Simulation summary

- C49 zirconium disilicide: HSE06+D3 bulk modulus B 149 GPa
- δ-tungsten monocarbide: r2SCANh bulk modulus B 418 GPa; vs experiment: bulk modulus 384 GPa (WC type)
- CoCO3 [R-3c]: vdW-DF-cx bulk modulus B 131 GPa; vs experiment: bulk modulus 125 GPa
- tetragonal calcium wolframate [#88]: B3LYP bulk modulus B 75 GPa; vs experiment: bulk modulus 76.5 GPa (scheelite, single crystal, 298 K, adiabatic)